Computed values

compound, space group, system, method, result
Hf4AlC2N, P63/mmc, (10-10) surface, r2SCAN meta-GGA, work function 3.49 eV
Cu2GeSeS2, Imm2, -, r²SCAN+rVV10, elongation of the equilibrium shape 1.09; flatness of the equilibrium shape 1; share of the equilibrium shape on its main form of face 25 %; mean surface energy of the equilibrium shape 0.581 J/m²; formation energy of a 5 nm particle -0.292 eV per atom; sphericity of the equilibrium shape 0.94
triclinic CdC2O2N2H6I2, No. 2, "scheme: MBD-FI, parts: chains", HSE06+TS (on r²SCAN+rVV10's structures), binding energy of chains in HSE06+TS 337 meV/Å
rhombohedral LaAl3Ge3 (lanthanum aluminum germanide), No. 148, -, r²SCAN+rVV10, density 4.46 g/cm³; energy above competing phases 20 meV/atom; cohesive energy 4.32 eV/atom; states at Fermi level 0.05 per eV per atom
Mn2V3O8, C2/m, (31-1) surface, r2SCAN meta-GGA, surface energy 0.77 J/m2
orthorhombic MgRuO4 (magnesium ruthenium oxide), No. 63, -, r2SCAN meta-GGA, net magnetic moment 0.00 μB/atom
tetragonal CuBe2GaSe4 (copper beryllium gallium selenide), No. 82, (103) facet, r²SCAN+rVV10, surface energy 0.75 J/m2
monoclinic Be16Hg16STe31, No. 5, -, HSEsol, theoretical band gap 1.74 eV
perovskite CrGdO3, -, -, r²SCAN+U+rVV10, formation energy -3.19 eV/atom
tetragonal Mg-In compound Mg7In5, No. 123, -, r2SCAN meta-GGA, bulk modulus 47 GPa
hexagonal Ir-Zn compound Ir3Zn (0001), No. 194, -, r2SCAN meta-GGA, work function 4.95 eV
cubic Ta3Cr3N (tantalum chromium nitride), No. 227, -, DFT (PBEsol), net magnetic moment 0.00 μB/atom
Mo7Cr, R-3m, (01-12) surface, r2SCAN meta-GGA, adsorption energy of O by r2SCAN -1.91 eV; adsorption energy of C by r2SCAN 0.85 eV; adsorption energy of C less that of O by r2SCAN 2.766 eV
AgIn4GaSe8, P-42m, -, "the study of doping limits (r²SCAN+rVV10, against HSE06's band edges)", n-type doping limit below the conduction-band bottom 0.10 eV; p-type doping limit above the valence-band top 0.56 eV
Mg2IrCu3, R-3m, (20-25) surface, DFT (PBEsol), work function 4.01 eV
La4Zn2O, I4/mmm, -, r²SCAN+rVV10, formation energy -1.04 eV/atom
ilmenite-type MgSnO3, R-3, (01-12) surface, the study of adsorption in HSE06 (starting from r²SCAN's structures), adsorption energy of H by HSE06 -0.75 eV
In2Bi, P63/mmc, (11-20) surface, r²SCAN+rVV10, surface energy 0.44 J/m2
hexagonal LiPdSb (lithium palladium antimonide), No. 194, (10-12) facet, r2SCAN meta-GGA, work function 4.31 eV
monoclinic Rh-Ga compound Rh6Ga19, No. 12, -, revTPSS, formation energy -0.43 eV/atom
tetragonal In4SbTe3, No. 139, -, r²SCAN+rVV10, volume 29.0 Å³/atom
cubic Mg3HgSe4 (magnesium mercury selenide), No. 215, -, HSE06 hybrid DFT, theoretical band gap 2.33 eV
hexagonal ScIrAs (scandium iridium arsenide), No. 189, -, r2SCAN meta-GGA, formation energy -1.07 eV/atom
tetragonal Ca4S3Te, No. 139, -, r2SCAN meta-GGA, bulk modulus 54 GPa